First-principles data

lithium tantalum niobium oxide (Li2TaNbO6) (R3, #146), +4.5% shear deformation between [1-100] and [11-20] / GGA-PBEsol / mean nearest-neighbour distance 1.922 Å / shortest O–X distance (X in the first shell) 1.880 Å / distance from oxygen to the furthest atom in its first coordination sphere 2.323 Å
yttrium lutetium scandium oxide (YLu2ScO6) (R3, #146) / LAK / directionally averaged hole effective mass (harmonic mean) 1.261 m₀